Simulation summary

- gaseous Se(OH)2, name: dihydroxoselenium: CCSD(T)//ωB97X-D3(BJ) (remark: not checked against measurements) vertical ionization energy 9.21 eV, adiabatic ionization energy 8.83 eV, adiabatic electron affinity 0.64 eV, anion vertical detachment energy 2.58 eV
- gaseous MnH(CO), name: carbonylhydridomanganese: PBE0-D3(BJ)//ωB97X-D3(BJ) (remark: not checked against measurements) vertical ionization energy 7.46 eV, adiabatic ionization energy 6.89 eV, vertical electron affinity 0.54 eV, adiabatic electron affinity 0.59 eV, anion vertical detachment energy 0.61 eV
- gaseous RhCl(CO), name: carbonylchlororhodium: r2SCAN-D4//ωB97X-D3(BJ) (remark: not checked against measurements; a ground state's spin is unsure) vertical ionization energy 9.61 eV, vertical electron affinity 2.56 eV, adiabatic electron affinity 2.78 eV
- gaseous MoMe, name: methylmolybdenum: CCSD(T)//ωB97X-D3(BJ) (remark: not checked against measurements) vertical ionization energy 7.38 eV, adiabatic ionization energy 7.36 eV, vertical electron affinity 0.60 eV, adiabatic electron affinity 0.63 eV, anion vertical detachment energy 0.61 eV
- gaseous Ir(Me-amd)2, name: bis(N,N'-dimethylacetamidinato)iridium: B2GP-PLYP-D3(BJ)//ωB97X-D3(BJ) (remark: not checked against measurements) vertical ionization energy 6.13 eV
- gaseous PhEt, name: ethylbenzene: CCSD(T)//ωB97X-D3(BJ) vertical ionization energy 8.96 eV, adiabatic ionization energy 8.76 eV
- gaseous GaCl2(OMe), name: dichloro(methoxo)gallium: PBE0-D3(BJ)//ωB97X-D3(BJ) (remark: not checked against measurements) vertical ionization energy 10.59 eV, adiabatic ionization energy 9.87 eV, vertical electron affinity 0.21 eV, adiabatic electron affinity 1.55 eV, anion vertical detachment energy 3.07 eV
- gaseous RuF2Cl, name: chlorodifluororuthenium: r2SCAN-D4//ωB97X-D3(BJ) (remark: not checked against measurements) vertical ionization energy 9.94 eV, vertical electron affinity 2.49 eV, adiabatic electron affinity 2.83 eV, anion vertical detachment energy 3.64 eV
- gaseous GeMe3(NEt2), name: (diethylamino)trimethylgermane: PBE0-D3(BJ)//ωB97X-D3(BJ) (remark: not checked against measurements) vertical ionization energy 7.32 eV, adiabatic ionization energy 6.89 eV
- gaseous Hf(OEt), name: ethoxohafnium: ωB97M-V//ωB97X-D3(BJ) (remark: not checked against measurements; spin-contaminated) vertical ionization energy 6.20 eV
- gaseous RuF2Cl2, name: dichlorodifluororuthenium: r2SCAN-D4//ωB97X-D3(BJ) (remark: not checked against measurements; a ground state's spin is unsure) vertical ionization energy 9.88 eV, adiabatic ionization energy 9.85 eV, vertical electron affinity 2.96 eV, adiabatic electron affinity 4.33 eV
- gaseous InMe2(NH3), name: amminedimethylindium: B2GP-PLYP-D3(BJ)//ωB97X-D3(BJ) (remark: not checked against measurements) vertical ionization energy 5.98 eV, adiabatic ionization energy 4.99 eV, vertical electron affinity 0.37 eV, adiabatic electron affinity (the anion is in loosely held pieces) 0.93 eV, anion vertical detachment energy (the anion is in loosely held pieces) 1.67 eV
- gaseous POI2, name: diiodooxophosphorus: PBE0-D3(BJ)//ωB97X-D3(BJ) (remark: not checked against measurements) vertical ionization energy 9.00 eV, adiabatic ionization energy 8.28 eV, vertical electron affinity 2.88 eV, adiabatic electron affinity 3.65 eV, anion vertical detachment energy 3.93 eV
- gaseous CF3CH=CHCF3, name: (E)-1,1,1,4,4,4-hexafluoro-2-butene: ωB97M-V//ωB97X-D3(BJ) vertical ionization energy 11.90 eV, adiabatic ionization energy 11.42 eV, adiabatic electron affinity 0.51 eV
- gaseous ZrMeF3, name: trifluoro(methyl)zirconium: PBE0-D3(BJ)//ωB97X-D3(BJ) (remark: not checked against measurements) vertical ionization energy 10.64 eV, adiabatic ionization energy 9.67 eV, adiabatic electron affinity 0.34 eV, anion vertical detachment energy 1.43 eV
- gaseous Ca(allyl), name: (allyl)calcium: B2GP-PLYP-D3(BJ)//ωB97X-D3(BJ) (remark: not checked against measurements) vertical ionization energy 5.37 eV, adiabatic ionization energy 5.32 eV, vertical electron affinity 0.68 eV, adiabatic electron affinity 0.79 eV, anion vertical detachment energy 0.81 eV
- gaseous GeF4(PMe3), name: tetrafluoro(trimethylphosphine)germanium: PBE0-D3(BJ)//ωB97X-D3(BJ) (remark: not checked against measurements) vertical ionization energy 10.16 eV, adiabatic ionization energy (the cation is in loosely held pieces) 8.37 eV, adiabatic electron affinity (the anion is in loosely held pieces) 0.89 eV, anion vertical detachment energy (the anion is in loosely held pieces) 3.89 eV
- gaseous Au(NH3), name: amminegold: ωB97M-V//ωB97X-D3(BJ) (remark: not checked against measurements) vertical ionization energy 6.82 eV, adiabatic ionization energy 6.61 eV, vertical electron affinity 0.52 eV
- gaseous Mo(C6H6)(CO)2, name: (benzene)dicarbonylmolybdenum: ωB97M-V//ωB97X-D3(BJ) (remark: not checked against measurements) vertical ionization energy 6.92 eV, adiabatic ionization energy 6.62 eV, vertical electron affinity 0.82 eV, adiabatic electron affinity 1.04 eV, anion vertical detachment energy 1.27 eV
- gaseous W(NtBu)2(NMe2)2, name: bis(tert-butylimido)bis(dimethylamido)tungsten (BTBMW): PBE0-D3(BJ)//ωB97X-D3(BJ) (remark: not checked against measurements) vertical ionization energy 6.89 eV, adiabatic ionization energy 6.89 eV, adiabatic electron affinity 0.01 eV, anion vertical detachment energy 1.06 eV
- gaseous AsF3, name: arsenic trifluoride: PBE0-D3(BJ)//ωB97X-D3(BJ) vertical ionization energy 12.68 eV
- gaseous Ti(NH2)(NMe2)2, name: amidobis(dimethylamido)titanium: B2GP-PLYP-D3(BJ)//ωB97X-D3(BJ) (remark: not checked against measurements) vertical ionization energy 5.64 eV, adiabatic ionization energy 5.57 eV
- gaseous FeCl, name: iron monochloride: ωB97M-V//ωB97X-D3(BJ) (remark: not checked against measurements; a ground state's spin is unsure) vertical ionization energy 7.96 eV, adiabatic ionization energy 7.82 eV, vertical electron affinity 1.71 eV, adiabatic electron affinity 1.76 eV
- gaseous AsH2(NCO), name: (isocyanato)arsine: ωB97M-V//ωB97X-D3(BJ) (remark: not checked against measurements) vertical ionization energy 10.04 eV, adiabatic ionization energy 9.59 eV, adiabatic electron affinity 0.69 eV, anion vertical detachment energy 2.66 eV
- gaseous Mo(CO)2(NO), name: dicarbonyl(nitrosyl)molybdenum: ωB97M-V//ωB97X-D3(BJ) (remark: not checked against measurements; the double hybrid and the other functionals disagree) vertical ionization energy 7.04 eV
- gaseous WSF2, name: difluorosulfidotungsten: ωB97M-V//ωB97X-D3(BJ) (remark: not checked against measurements) vertical ionization energy 8.92 eV, adiabatic ionization energy 8.84 eV, vertical electron affinity 1.32 eV, adiabatic electron affinity 1.72 eV, anion vertical detachment energy 2.18 eV
- gaseous MgClI, name: chloroiodomagnesium: CCSD(T)//ωB97X-D3(BJ) vertical ionization energy 9.95 eV
- gaseous Ir(allyl)(CO), name: (allyl)(carbonyl)iridium: ωB97M-V//ωB97X-D3(BJ) (remark: not checked against measurements) vertical ionization energy 7.49 eV, adiabatic ionization energy 7.28 eV, vertical electron affinity 0.94 eV, adiabatic electron affinity 1.15 eV, anion vertical detachment energy 1.30 eV
- gaseous IrH(CO)2, name: dicarbonylhydridoiridium: PBE0-D3(BJ)//ωB97X-D3(BJ) (remark: not checked against measurements) vertical ionization energy 8.54 eV, adiabatic ionization energy 8.18 eV, vertical electron affinity 1.34 eV, adiabatic electron affinity 1.71 eV, anion vertical detachment energy 2.18 eV
- gaseous TiHCl3, name: trichlorohydridotitanium: PBE0-D3(BJ)//ωB97X-D3(BJ) (remark: not checked against measurements) vertical ionization energy 11.58 eV, adiabatic ionization energy (the cation is rearranged) 8.97 eV, vertical electron affinity 2.00 eV, adiabatic electron affinity 2.51 eV, anion vertical detachment energy 2.94 eV
- gaseous Ga(CF3)3, name: tris(trifluoromethyl)gallium: ωB97M-V//ωB97X-D3(BJ) vertical ionization energy 11.74 eV
- gaseous RhI4, name: rhodium tetraiodide: r2SCAN-D4//ωB97X-D3(BJ) (remark: not checked against measurements) vertical ionization energy 8.29 eV